Relaxed structures from a DFT study of N on O's site in amorphous In-Ga oxide (In:Ga = 1:5)

They can include metastable forms and reference structures, such as a clean host or a free molecule. Learned potentials proposed many of the starting structures, and made any amorphous part.

A periodic cell (Ga60In12NO107, net moment 1 μB), relaxed in r2SCAN:
180
Lattice="13.0567 0 0 0 13.0567 0 0 0 13.0567" pbc="T T T"
O 9.083 11.318 0.035
Ga 11.39 0.922 0.083
O 12.503 10.187 0.055
O 5.098 10.58 0.08
O 12.63 2.298 0.151
Ga 9.707 5.214 0.224
In 1 11.572 0.377
In 7.118 10.473 0.519
O 1.838 0.47 0.609
Ga 12.24 4.039 0.633
O 5.99 5.462 0.749
O 12.988 7.261 0.925
O 4.566 0.38 0.969
Ga 6.303 1.294 1
O 9.89 8.585 0.974
Ga 2.382 4.007 1.194
O 3.076 5.664 1.216
O 10.838 0.068 1.633
O 10.706 4.155 1.589
O 0.629 4.62 1.55
Ga 2.902 8.682 1.587
In 11.825 8.996 1.611
O 8.962 6.072 1.772
O 2.152 10.332 1.761
Ga 9.627 11.665 1.782
Ga 3.057 1.032 1.87
O 4.499 7.802 1.957
O 7.215 9.003 1.967
Ga 8.64 7.829 2.215
O 3.145 2.793 2.348
Ga 0.685 6.354 2.394
O 7.896 11.696 2.36
Ga 6.395 5.276 2.556
O 0.211 11.87 2.563
O 6.951 1.387 2.652
O 2.05 7.57 2.801
O 10.685 10.574 2.851
O 7.537 3.955 3.048
Ga 3.511 6.328 3.03
Ga 5.817 8.444 3.054
In 9.528 4.539 3.197
Ga 11.886 12.858 3.196
O 4.785 4.971 3.343
Ga 1.068 10.409 3.284
O 12.926 8.975 3.356
O 6.988 6.939 3.454
Ga 7.08 12.792 3.542
O 2.675 0.421 3.602
O 2.207 4.999 3.683
O 12.67 1.442 3.756
O 5.359 12.266 3.845
O 9.366 8.174 3.905
O 12.833 6.237 4.019
Ga 3.607 3.647 4.16
O 4.883 9.532 4.17
Ga 7.605 2.493 4.276
O 9.573 2.741 4.31
Ga 10.301 9.675 4.483
O 10.661 0.05 4.552
Ga 4.286 0.521 4.592
Ga 1.27 1.223 4.585
O 4.837 2.245 4.734
O 3.963 7.182 4.685
O 2.153 10.353 4.71
Ga 0.815 4.528 4.83
Ga 11.202 2.076 4.869
O 7.624 0.715 5.012
O 12.079 3.885 4.955
Ga 12.895 7.848 5.015
O 1.892 2.87 5.059
O 9.363 5.567 5.095
Ga 8.149 7.057 5.059
Ga 3.145 8.787 5.155
Ga 5.105 10.929 5.356
O 11.785 9.293 5.602
O 9.381 10.728 5.65
O 7.089 3.527 5.795
Ga 11.139 5.248 5.841
O 1.509 7.912 5.847
O 4.15 4.462 5.912
O 6.836 11.115 5.949
O 0.919 13.053 5.938
Ga 4.762 6.18 6.006
O 6.549 6.544 6.126
O 4.127 12.496 6.07
Ga 10.178 12.348 6.161
O 12.038 6.681 6.52
O 8.621 8.089 6.545
Ga 5.274 3.097 6.589
O 1.436 4.952 6.572
O 3.868 9.849 6.58
In 2.282 11.48 6.555
O 11.271 1.48 6.7
Ga 8.452 4.277 6.817
Ga 7.978 9.856 6.772
In 6.991 12.994 6.868
O 10.344 4.229 7.119
Ga 1.929 6.649 7.125
O 11.633 11.859 7.22
Ga 12.834 0.527 7.312
O 3.628 2.259 7.298
Ga 2.2 3.385 7.317
Ga 12.19 10.083 7.254
O 3.73 6.962 7.426
O 8.99 12.899 7.527
O 6.067 1.597 7.624
O 6.5 8.998 7.637
O 0.901 10.274 7.643
O 0.721 2.311 7.684
Ga 7.242 7.267 7.78
O 8.627 2.648 7.928
Ga 10.472 2.602 8.005
O 8.055 5.572 8.091
In 4.547 8.795 8.335
N 5.835 4.064 8.38
Ga 12.11 6.973 8.387
O 9.011 10.286 8.385
O 5.714 12.214 8.424
In 4.166 0.653 8.51
O 11.463 8.755 8.451
O 2.66 12.29 8.513
O 0.889 6.693 8.684
Ga 7.048 2.659 8.838
O 12.963 0.371 9.149
Ga 9.185 11.966 9.09
O 2.599 4.173 9.165
O 5.843 7.067 9.277
Ga 9.806 8.916 9.298
Ga 0.299 2.329 9.472
O 11.47 2.551 9.52
O 11.011 6.004 9.471
In 1.738 10.785 9.544
O 8.321 7.837 9.589
Ga 5.53 5.277 9.797
O 3.036 9.216 9.751
Ga 1.457 5.43 9.958
Ga 6.096 11.553 10.043
In 8.849 5.804 10.05
O 4.556 2.01 10.205
O 0.172 4.149 10.23
O 5.638 9.803 10.212
O 9.588 3.899 10.373
Ga 11.422 4.393 10.417
O 12.907 10.847 10.372
O 7.834 12.069 10.382
Ga 12.122 12.514 10.445
O 7.455 1.978 10.52
O 10.315 12.353 10.454
O 1.681 1.836 10.639
Ga 6.609 8.231 10.707
Ga 3.211 3.209 10.754
O 6.998 5.108 10.94
O 10.386 9.235 11.047
O 0.006 7.987 11.094
O 5.065 12.685 11.145
O 4.402 4.695 11.168
Ga 5.887 1.349 11.376
Ga 12.194 9.5 11.396
Ga 8.901 2.704 11.527
O 1.999 6.002 11.604
In 3.918 9.411 11.652
O 5.158 7.727 11.794
Ga 8.752 12.701 11.9
O 9.275 6.54 12.024
O 2.66 11.286 12.019
O 7.651 9.037 12.055
O 9.788 1.227 12.242
O 12.674 13.023 12.166
O 11.354 4.789 12.274
Ga 9.323 8.34 12.291
Ga 1.202 1.702 12.41
Ga 1.003 7.317 12.415
O 2.461 3.108 12.64
Ga 6.672 4.317 12.584
In 4.12 6.215 12.638
O 7.114 0.293 12.712
Ga 4.205 12.137 12.71
O 5.846 2.617 12.816
O 8.444 3.8 12.947
O 2.596 8.256 12.884

A periodic cell (Ga60In12NO107, net moment 1 μB), relaxed in HSE06:
180
Lattice="13.0567 0 0 0 13.0567 0 0 0 13.0567" pbc="T T T"
O 9.062 11.326 0.044
Ga 11.385 0.913 0.079
O 12.523 10.2 0.057
O 5.139 10.578 0.08
O 12.616 2.294 0.162
Ga 9.711 5.213 0.219
In 1.028 11.567 0.393
In 7.137 10.434 0.525
O 1.822 0.476 0.621
Ga 12.238 4.037 0.636
O 5.991 5.458 0.751
O 12.991 7.28 0.917
O 4.567 0.387 0.98
Ga 6.303 1.305 1.002
O 9.908 8.567 0.965
Ga 2.384 4.016 1.19
O 3.097 5.662 1.202
O 0.632 4.636 1.528
O 10.838 0.061 1.631
O 10.714 4.193 1.596
Ga 2.895 8.671 1.589
In 11.832 9.01 1.601
O 8.939 6.07 1.758
O 2.146 10.318 1.776
Ga 9.621 11.668 1.788
Ga 3.05 1.041 1.865
O 4.492 7.814 1.98
O 7.223 8.989 1.977
Ga 8.653 7.824 2.208
O 3.138 2.797 2.338
Ga 0.666 6.358 2.383
O 7.897 11.696 2.368
Ga 6.387 5.278 2.56
O 0.205 11.86 2.579
O 6.952 1.389 2.651
O 2.041 7.551 2.784
O 10.671 10.56 2.84
Ga 3.503 6.323 3.029
O 7.526 3.956 3.057
Ga 5.82 8.439 3.064
In 9.507 4.541 3.179
Ga 11.888 12.865 3.193
O 4.777 4.971 3.337
O 12.921 8.971 3.346
Ga 1.064 10.399 3.293
O 6.975 6.933 3.465
Ga 7.079 12.799 3.536
O 2.677 0.432 3.597
O 2.206 4.987 3.677
O 12.671 1.438 3.763
O 9.352 8.177 3.899
O 5.37 12.263 3.86
O 12.835 6.236 4.013
Ga 3.604 3.646 4.158
O 4.91 9.518 4.204
Ga 7.625 2.49 4.278
O 9.583 2.739 4.281
Ga 10.29 9.668 4.474
O 10.67 0.044 4.555
Ga 4.283 0.511 4.588
Ga 1.272 1.224 4.586
O 4.819 2.236 4.741
O 3.946 7.179 4.689
O 2.153 10.342 4.714
Ga 0.823 4.523 4.833
Ga 11.206 2.084 4.863
O 7.618 0.713 5.011
O 12.089 3.887 4.958
O 9.386 5.589 5.043
Ga 12.895 7.84 5.006
O 1.893 2.868 5.054
Ga 8.147 7.051 5.051
Ga 3.148 8.785 5.175
Ga 5.111 10.927 5.367
O 11.776 9.278 5.588
O 9.374 10.717 5.645
O 7.101 3.515 5.8
Ga 11.126 5.249 5.813
O 1.502 7.908 5.848
O 0.925 0.007 5.945
O 4.168 4.46 5.906
Ga 4.761 6.18 6.001
O 6.827 11.119 5.993
O 6.546 6.536 6.131
O 4.113 12.48 6.057
Ga 10.174 12.331 6.151
O 12.034 6.666 6.511
O 8.6 8.088 6.536
In 2.279 11.484 6.543
Ga 5.271 3.087 6.581
O 1.459 4.948 6.566
O 3.863 9.846 6.593
O 11.278 1.496 6.691
Ga 8.43 4.265 6.848
Ga 7.975 9.852 6.785
In 6.998 13.001 6.874
O 10.315 4.224 7.077
Ga 1.927 6.647 7.122
Ga 12.18 10.076 7.233
O 11.632 11.851 7.199
Ga 12.83 0.538 7.307
O 3.63 2.261 7.313
Ga 2.202 3.385 7.333
O 3.727 6.969 7.42
O 8.992 12.886 7.522
O 6.069 1.6 7.613
O 0.891 10.276 7.615
O 0.725 2.314 7.69
O 6.497 8.989 7.655
Ga 7.241 7.263 7.777
Ga 10.477 2.616 7.986
O 8.631 2.654 7.955
O 8.055 5.575 8.101
In 4.55 8.786 8.335
N 5.837 4.06 8.386
Ga 12.102 6.964 8.37
O 11.458 8.748 8.433
O 9.014 10.284 8.391
O 5.713 12.252 8.445
In 4.153 0.653 8.514
O 2.655 12.281 8.505
O 0.88 6.682 8.674
Ga 7.041 2.646 8.839
O 12.931 0.39 9.14
Ga 9.192 11.964 9.091
O 2.582 4.165 9.176
O 5.848 7.063 9.287
Ga 9.812 8.914 9.301
Ga 0.288 2.344 9.471
O 11.466 2.586 9.498
O 11.006 6.001 9.459
In 1.729 10.756 9.496
O 8.331 7.835 9.595
Ga 5.539 5.276 9.806
O 3.062 9.244 9.753
Ga 1.448 5.434 9.96
In 8.844 5.802 10.052
Ga 6.099 11.564 10.051
O 4.532 1.992 10.217
O 0.165 4.16 10.233
O 5.65 9.815 10.224
O 9.587 3.908 10.392
Ga 11.417 4.405 10.42
O 12.937 10.861 10.377
O 7.841 12.077 10.379
O 10.328 12.336 10.448
Ga 12.13 12.517 10.445
O 7.441 1.992 10.524
O 1.651 1.845 10.649
Ga 6.607 8.237 10.708
Ga 3.198 3.205 10.759
O 6.998 5.103 10.951
O 10.405 9.225 11.046
O 0.028 8.017 11.096
O 4.389 4.7 11.155
O 5.085 12.687 11.17
Ga 5.881 1.359 11.384
Ga 12.208 9.519 11.398
Ga 8.897 2.701 11.526
O 1.999 6.02 11.595
In 3.927 9.422 11.661
O 5.149 7.733 11.791
Ga 8.738 12.705 11.906
O 9.289 6.53 12.014
O 7.664 9.012 12.06
O 2.698 11.283 12.077
O 9.79 1.22 12.227
O 12.672 13.031 12.163
O 11.356 4.784 12.278
Ga 9.339 8.325 12.282
Ga 1.187 1.701 12.418
Ga 1.013 7.333 12.414
O 2.449 3.107 12.64
Ga 6.684 4.318 12.598
In 4.123 6.211 12.621
O 7.123 0.33 12.712
Ga 4.242 12.131 12.735
O 5.843 2.626 12.821
O 8.451 3.793 12.95
O 2.602 8.27 12.883

A periodic cell (Ga60In12NO107, charge -1), relaxed in r2SCAN:
180
Lattice="13.0567 0 0 0 13.0567 0 0 0 13.0567" pbc="T T T"
O 9.101 11.333 0.049
Ga 11.397 0.937 0.074
O 12.637 2.317 0.117
O 12.509 10.196 0.069
O 5.08 10.56 0.125
Ga 9.717 5.248 0.205
In 1.002 11.582 0.391
In 7.113 10.521 0.545
O 1.832 0.487 0.604
Ga 12.258 4.068 0.589
O 5.975 5.441 0.734
O 12.995 7.266 0.91
O 4.554 0.373 0.991
Ga 6.3 1.284 1.046
O 9.893 8.613 0.973
Ga 2.405 4.01 1.174
O 3.105 5.666 1.187
O 0.652 4.63 1.513
O 10.859 0.087 1.628
O 10.743 4.24 1.563
Ga 2.92 8.679 1.582
In 11.823 8.998 1.618
O 8.908 6.097 1.724
O 2.157 10.324 1.768
Ga 9.644 11.688 1.792
Ga 3.042 1.038 1.88
O 4.507 7.803 1.977
O 7.198 9.027 1.968
Ga 8.625 7.851 2.197
O 3.133 2.797 2.345
Ga 0.698 6.354 2.374
O 7.915 11.709 2.385
Ga 6.4 5.283 2.546
O 0.231 11.872 2.569
O 6.952 1.389 2.69
O 2.06 7.563 2.788
O 10.718 10.609 2.851
O 7.539 3.965 3.039
Ga 3.521 6.324 3.024
Ga 5.82 8.454 3.068
In 9.53 4.565 3.154
Ga 11.905 12.871 3.192
O 4.792 4.973 3.345
Ga 1.066 10.39 3.284
O 12.924 8.957 3.359
O 6.982 6.95 3.457
O 2.661 0.42 3.607
Ga 7.098 12.796 3.582
O 12.681 1.461 3.748
O 2.211 4.992 3.683
O 9.325 8.268 3.868
O 5.368 12.279 3.872
O 12.864 6.22 4
O 9.601 2.718 4.187
Ga 3.608 3.656 4.178
O 4.878 9.537 4.187
Ga 7.66 2.51 4.291
O 10.677 0.056 4.534
Ga 10.294 9.712 4.477
Ga 4.274 0.528 4.604
Ga 1.266 1.235 4.596
O 4.794 2.247 4.74
O 3.966 7.174 4.696
O 2.146 10.337 4.714
Ga 0.777 4.568 4.829
Ga 11.2 2.107 4.857
O 9.499 5.733 4.882
O 7.684 0.712 5.032
O 12.055 3.892 5.02
Ga 8.184 7.069 5.04
Ga 12.866 7.809 5.027
O 1.871 2.885 5.085
Ga 3.142 8.774 5.169
Ga 5.093 10.933 5.373
O 11.767 9.271 5.6
O 9.395 10.78 5.647
O 7.066 3.477 5.786
O 1.492 7.897 5.848
O 4.142 4.469 5.932
Ga 10.994 5.211 5.89
O 6.835 11.135 5.933
O 0.904 13.053 5.936
Ga 4.79 6.176 6.013
O 6.584 6.523 6.145
O 4.093 12.487 6.076
Ga 10.197 12.399 6.162
O 12.001 6.626 6.518
O 8.62 8.155 6.492
O 1.426 4.962 6.565
O 3.859 9.84 6.594
In 2.253 11.466 6.55
O 11.226 1.455 6.683
Ga 5.274 3.129 6.671
Ga 7.993 9.896 6.752
In 7.013 12.997 6.876
O 10.076 4.131 7.01
Ga 1.943 6.641 7.127
Ga 8.048 4.226 7.188
Ga 12.171 10.076 7.245
O 11.644 11.86 7.216
Ga 12.814 0.542 7.307
O 3.61 2.249 7.308
Ga 2.182 3.366 7.252
O 3.742 6.965 7.425
O 9.001 12.903 7.541
O 6.007 1.526 7.635
O 6.516 9.036 7.64
O 0.886 10.242 7.635
O 0.703 2.301 7.659
Ga 7.272 7.32 7.773
Ga 10.367 2.59 7.968
O 8.536 2.543 8.099
O 8.347 5.828 8.064
N 6.112 4.098 8.248
In 4.569 8.782 8.346
Ga 12.11 6.965 8.365
O 11.457 8.748 8.448
O 9.031 10.309 8.378
O 5.709 12.16 8.426
In 4.149 0.605 8.47
O 2.627 12.263 8.513
O 0.891 6.688 8.68
Ga 6.892 2.551 8.952
O 2.58 4.154 9.129
Ga 9.186 11.98 9.104
O 12.93 0.397 9.15
O 5.878 7.065 9.263
Ga 9.814 8.948 9.314
O 11.459 2.61 9.433
Ga 0.291 2.342 9.45
O 11.046 5.996 9.47
In 1.728 10.735 9.533
Ga 5.625 5.207 9.672
O 8.323 7.917 9.675
O 3.047 9.197 9.758
Ga 1.459 5.411 9.941
In 8.875 5.854 10.074
Ga 6.098 11.54 10.056
O 4.578 1.958 10.2
O 5.636 9.794 10.233
O 0.184 4.128 10.262
O 9.578 3.922 10.384
Ga 11.421 4.379 10.385
O 12.908 10.855 10.369
O 7.833 12.07 10.4
Ga 12.123 12.518 10.449
O 10.315 12.37 10.466
O 1.688 1.83 10.613
O 7.426 1.928 10.618
Ga 3.236 3.195 10.689
Ga 6.62 8.227 10.725
O 7.019 5.115 10.938
O 4.44 4.67 11.065
O 0.038 8.019 11.087
O 10.401 9.278 11.06
O 5.063 12.646 11.184
Ga 5.851 1.306 11.444
Ga 12.206 9.514 11.412
Ga 8.897 2.719 11.524
O 2.016 6.008 11.58
In 3.929 9.401 11.664
O 5.165 7.717 11.802
Ga 8.744 12.714 11.92
O 9.307 6.589 12.022
O 2.654 11.277 12.04
O 7.634 9.072 12.092
O 11.36 4.807 12.239
O 12.672 13.023 12.167
O 9.781 1.241 12.252
Ga 9.313 8.393 12.291
Ga 1.222 1.723 12.389
Ga 1.02 7.322 12.405
O 2.489 3.117 12.611
Ga 6.686 4.311 12.576
In 4.129 6.159 12.562
Ga 4.192 12.113 12.748
O 7.094 0.226 12.786
O 5.851 2.602 12.854
O 2.598 8.262 12.882
O 8.459 3.814 12.954

A periodic cell (Ga60In12NO107, charge -1), relaxed in HSE06:
180
Lattice="13.0567 0 0 0 13.0567 0 0 0 13.0567" pbc="T T T"
Ga 11.393 0.924 0.069
O 12.625 2.308 0.134
O 12.531 10.207 0.07
O 5.123 10.562 0.123
O 9.076 11.341 0.057
Ga 9.721 5.24 0.205
In 1.03 11.576 0.405
O 1.816 0.492 0.615
Ga 12.253 4.057 0.598
In 7.133 10.473 0.552
O 5.982 5.438 0.737
O 12.996 7.284 0.9
O 4.555 0.383 1
Ga 6.297 1.301 1.043
O 9.911 8.589 0.965
Ga 2.406 4.02 1.169
O 3.126 5.664 1.169
O 0.653 4.646 1.493
O 10.856 0.08 1.626
O 10.749 4.265 1.577
Ga 2.911 8.669 1.582
In 11.829 9.011 1.605
O 8.897 6.09 1.718
O 2.15 10.312 1.785
Ga 9.634 11.69 1.798
Ga 3.036 1.046 1.876
O 4.498 7.816 1.998
O 7.208 9.009 1.984
Ga 8.641 7.841 2.193
O 3.125 2.8 2.334
Ga 0.677 6.359 2.361
O 7.911 11.71 2.388
Ga 6.394 5.283 2.55
O 0.22 11.861 2.584
O 6.948 1.394 2.685
O 2.051 7.543 2.768
O 10.698 10.59 2.84
Ga 3.511 6.319 3.021
O 7.531 3.965 3.05
In 9.511 4.56 3.146
Ga 5.822 8.446 3.079
Ga 11.904 12.879 3.19
O 4.784 4.974 3.338
O 12.917 8.953 3.348
Ga 1.06 10.382 3.293
O 6.97 6.94 3.469
O 2.66 0.432 3.603
Ga 7.091 12.805 3.569
O 2.212 4.978 3.678
O 12.679 1.459 3.757
O 9.32 8.257 3.866
O 5.374 12.277 3.883
O 12.871 6.218 3.997
O 9.604 2.719 4.178
Ga 3.609 3.655 4.178
O 4.903 9.523 4.219
Ga 7.665 2.508 4.298
O 10.683 0.048 4.538
Ga 10.284 9.7 4.469
Ga 4.271 0.521 4.598
Ga 1.267 1.238 4.598
O 4.777 2.24 4.742
O 3.947 7.172 4.697
O 2.145 10.327 4.718
Ga 0.785 4.566 4.83
Ga 11.202 2.114 4.856
O 9.503 5.736 4.859
O 7.671 0.709 5.027
O 12.061 3.896 5.019
Ga 8.178 7.06 5.036
Ga 12.868 7.804 5.02
O 1.869 2.884 5.087
Ga 3.145 8.774 5.188
Ga 5.098 10.932 5.381
O 11.761 9.261 5.586
O 9.388 10.762 5.643
O 7.07 3.468 5.793
O 0.909 0.007 5.943
O 4.156 4.468 5.927
Ga 10.99 5.211 5.873
O 1.486 7.895 5.851
Ga 4.782 6.177 6.008
O 6.826 11.136 5.974
O 6.574 6.519 6.148
O 4.083 12.474 6.06
Ga 10.191 12.377 6.152
O 11.996 6.618 6.512
O 8.594 8.15 6.484
In 2.252 11.473 6.538
O 1.446 4.96 6.559
O 3.855 9.839 6.606
O 11.235 1.474 6.677
Ga 5.276 3.13 6.675
Ga 7.988 9.89 6.767
In 7.016 13.002 6.877
O 10.064 4.142 6.992
Ga 1.939 6.641 7.125
Ga 8.041 4.225 7.195
Ga 12.163 10.072 7.225
O 11.642 11.854 7.196
Ga 12.81 0.554 7.302
O 3.617 2.255 7.322
Ga 2.183 3.363 7.258
O 3.736 6.976 7.419
O 8.999 12.887 7.532
O 6.012 1.525 7.63
O 0.878 10.25 7.609
O 0.709 2.304 7.666
O 6.513 9.026 7.661
Ga 7.262 7.31 7.769
Ga 10.376 2.611 7.952
O 8.549 2.549 8.101
O 8.334 5.825 8.075
N 6.119 4.091 8.252
In 4.571 8.776 8.347
Ga 12.101 6.961 8.354
O 11.451 8.746 8.433
O 9.031 10.304 8.386
O 5.708 12.191 8.445
In 4.144 0.609 8.474
O 2.627 12.26 8.502
O 0.882 6.68 8.671
Ga 6.904 2.543 8.939
O 12.902 0.414 9.14
O 2.562 4.148 9.138
Ga 9.191 11.978 9.103
O 5.882 7.059 9.269
Ga 9.818 8.946 9.32
Ga 0.283 2.357 9.449
O 11.46 2.642 9.414
O 11.041 6 9.467
In 1.723 10.718 9.485
Ga 5.635 5.2 9.677
O 8.335 7.912 9.691
O 3.072 9.231 9.76
Ga 1.452 5.415 9.944
In 8.87 5.849 10.075
Ga 6.101 11.551 10.063
O 4.551 1.943 10.211
O 5.651 9.805 10.249
O 0.177 4.142 10.264
O 9.578 3.928 10.396
Ga 11.418 4.392 10.389
O 12.94 10.867 10.374
O 7.84 12.082 10.396
Ga 12.132 12.521 10.446
O 10.329 12.349 10.456
O 1.659 1.839 10.624
O 7.416 1.945 10.613
Ga 3.223 3.192 10.692
Ga 6.619 8.23 10.725
O 7.019 5.112 10.948
O 4.43 4.675 11.05
O 0.055 8.042 11.089
O 10.42 9.266 11.061
O 5.085 12.653 11.204
Ga 5.849 1.322 11.444
Ga 12.222 9.531 11.412
Ga 8.896 2.716 11.52
O 2.02 6.028 11.569
In 3.938 9.414 11.671
O 5.154 7.722 11.796
Ga 8.727 12.719 11.925
O 9.323 6.572 12.016
O 7.647 9.038 12.104
O 2.693 11.278 12.097
O 9.785 1.232 12.234
O 11.358 4.788 12.247
O 12.669 13.027 12.163
Ga 9.331 8.37 12.282
Ga 1.209 1.722 12.397
Ga 1.031 7.338 12.401
In 4.134 6.152 12.543
O 2.476 3.118 12.61
Ga 6.698 4.312 12.586
O 7.102 0.275 12.778
Ga 4.232 12.112 12.768
O 5.845 2.616 12.853
O 2.599 8.283 12.879
O 8.467 3.804 12.953
